{"formula": "rhombohedral Bi2STe2", "sg": "#160", "xc": "GLLB-SC", "electron effective mass [mₑ]": 0.16}
{"formula": "trigonal B2AlP2As", "sg": "#156", "case": "+2.4% uniaxial strain along [0001]", "xc": "TPSS", "volume per atom [Å3/atom]": 15.6}
{"formula": "monoclinic barium lanthanum vanadium oxide (Ba2LaVO6)", "sg": "#12", "xc": "WC", "remark": "doubtful", "electron effective mass [mₑ]": 0.90}
{"formula": "orthorhombic Zn5SSe3Te", "sg": "#44", "xc": "PET-OMAD-S (machine-learned potential)", "volume per atom [Å3/atom]": 22.8}
{"formula": "hexagonal Mn2PCl", "sg": "#187", "xc": "PBE", "formation energy from the elements [eV/atom]": -0.37}
{"formula": "Sr2ZnMoO6", "sg": "I4/m", "xc": "PBEsol", "static dielectric constant ε0": 34.7}
{"formula": "tetragonal Au2ZnGeS4", "sg": "#121", "case": "at 6 GPa", "xc": "PBE0", "calculated VBM–CBM gap [eV]": 1.52}
{"formula": "MgBr2", "case": "sheet", "xc": "HSE06", "ionization energy [eV]": 8.18}
{"formula": "trigonal WTiS3Se", "sg": "#156", "xc": "LDA", "remark": "doubtful: it includes the strain energy of another functional's geometry", "formation energy from the elements [eV/atom]": -1.05}
{"formula": "CuFe7C2", "sg": "P4/mmm", "case": "-1.5% biaxial strain in the (001) plane, other dimensions held", "xc": "LDA", "electron spin polarization in an energy window around EF [%]": -21.40, "largest atomic spin magnetic moment [Bohr magnetons]": 2.916, "direction-averaged in-plane stress σip (positive for tension) [GPa]": -10.67}
{"formula": "tetragonal GeBiGaSe4", "sg": "#119", "case": "on the lattice of GeBiSbSe4", "xc": "optB88-vdW", "mean density of states in a window of roughly ±0.2 eV centred on EF [states/eV per atom]": 0.312}
{"formula": "tetragonal Sr2PtSeO6", "sg": "#87", "xc": "HSE06@PBE", "calculated VBM–CBM gap [eV]": 0.86}